Computed values

Q: What does LAK give for TaNb2TiN4 (R3m)?
A: The density of states within about 0.2 eV of the Fermi energy is 0.433 states/eV per atom.

Q: What does PBE give for theta-dinickel silicide (P6_3/mmc)?
A: The density of states within about 0.2 eV of the Fermi energy is 0.575 states/eV per atom.

Q: What does rev-vdW-DF2 give for TaWSe3Te (P3m1) (+1% [1-100] uniaxial strain)?
A: The density of states within about 0.2 eV of the Fermi energy is 0.589 states/eV per atom, the strain energy is 0.772 meV per atom and the σ (uniaxial, tension positive) is 1.288 GPa.

Task: estimate the PBE result for InGaNSb (P3m1).
Answer: density of states within about 0.2 eV of the Fermi energy 0.203 states/eV per atom

Q: What does r2SCAN give for WCoGe (P-62m)?
A: The density of states within about 0.2 eV of the Fermi energy is 0.514 states/eV per atom, the spin polarization near EF is -13.51 % and the maximum local spin moment is 1.098 μ_B.

Q: What does r2SCAN+rVV10 give for Fe2SSe (P4mm) (remark: doubtful)?
A: The density of states within about 0.2 eV of the Fermi energy is 0.537 states/eV per atom and the average Fermi velocity is 3.017 10⁵ m/s.

Q: What does LDA give for bcc indium metal?
A: The density of states within about 0.2 eV of the Fermi energy is 0.452 states/eV per atom and the average Fermi velocity is 15.22 10⁵ m/s.

Task: estimate the PBE result for MoN (F-43m).
Answer: density of states within about 0.2 eV of the Fermi energy 1.081 states/eV per atom, average Fermi velocity 3.723 10⁵ m/s and E − E(P63/mmc) 324.1 meV per atom

Task: estimate the WC result for WGeSi (Cmcm) (-1.6% uniaxial strain along [100]).
Answer: density of states within about 0.2 eV of the Fermi energy 0.160 states/eV per atom

Task: estimate the TPSS result for HfSi3C2Ge2 (P3m1).
Answer: density of states within about 0.2 eV of the Fermi energy 0.338 states/eV per atom

Task: estimate the optB88-vdW result for GaAlNAs (P3m1).
Answer: density of states within about 0.2 eV of the Fermi energy 0.102 states/eV per atom

Q: What does optB86b-vdW give for YReOs2Si2 (Cmmm) (P = 1.5 GPa)?
A: The density of states within about 0.2 eV of the Fermi energy is 0.706 states/eV per atom.

Task: estimate the PW91 result for TaReS4 (P-6m2).
Answer: density of states within about 0.2 eV of the Fermi energy 0.716 states/eV per atom

Task: estimate the revTPSS result for Re2S3Se (P3m1) (lattice fixed to that of W2S3Se).
Answer: density of states within about 0.2 eV of the Fermi energy 0.753 states/eV per atom, spin polarization near EF 17.11 % and maximum local spin moment 0.342 μ_B

Q: What does PBEsol give for Nb6AlSb (Pm-3) (lattice fixed to that of Nb6AlAs)?
A: The density of states within about 0.2 eV of the Fermi energy is 1.273 states/eV per atom.

Task: estimate the PBEsol result for InBSb2 (R3m).
Answer: density of states within about 0.2 eV of the Fermi energy 0.175 states/eV per atom and average Fermi velocity 4.138 10⁵ m/s

Task: estimate the PBE result for TiNbO4 (Cmmm).
Answer: density of states within about 0.2 eV of the Fermi energy 0.605 states/eV per atom

Task: estimate the PBE result for PbTi2SnS6 (P4/mmm) (remark: doubtful).
Answer: density of states within about 0.2 eV of the Fermi energy 0.251 states/eV per atom

Task: estimate the MS2 result for Zn2SeTe (Amm2).
Answer: density of states within about 0.2 eV of the Fermi energy 0.237 states/eV per atom and average Fermi velocity 5.289 10⁵ m/s

Task: estimate the WC result for NbBSi2 (R3m) (biaxially strained by +3% in the (0001) plane).
Answer: density of states within about 0.2 eV of the Fermi energy 0.525 states/eV per atom and average Fermi velocity 4.585 10⁵ m/s

Task: estimate the LDA result for L12 VRh3 (+0.8% [001] uniaxial strain).
Answer: density of states within about 0.2 eV of the Fermi energy 0.592 states/eV per atom, average Fermi velocity 4.913 10⁵ m/s, strain energy 0.918 meV per atom and σ (uniaxial, tension positive) 2.871 GPa

Q: What does PBEsol give for HfMoP2 (Imm2) (-2.4% [001] uniaxial strain) (remark: doubtful)?
A: The density of states within about 0.2 eV of the Fermi energy is 0.180 states/eV per atom.

Q: What does PBEsol give for molybdenum monophosphide (MoP) (P-6m2)?
A: The density of states within about 0.2 eV of the Fermi energy is 0.392 states/eV per atom and the average Fermi velocity is 6.197 10⁵ m/s.

Task: estimate the PW91 result for AlB2-type TaB2 (P6/mmm).
Answer: density of states within about 0.2 eV of the Fermi energy 0.338 states/eV per atom and average Fermi velocity 8.614 10⁵ m/s